First-principles data

Compound & Symmetry & Functional & Lowest optical phonon at the zone centre (negative if imaginary) [cm⁻¹] & Mean lattice thermal conductivity at 300 K [W/(m K)] & Lattice thermal conductivity across the c axis at 300 K [W/(m K)] & Lattice thermal conductivity along the c axis at 300 K [W/(m K)] & Mean lattice thermal conductivity at 300 K with a single isotope of each element [W/(m K)] \\
\hline
rhombohedral GaAl6As5Bi2 & R3m & DFT (PBEsol) & 24.50 & 10.72 & 13.93 & 4.296 & 10.74 \\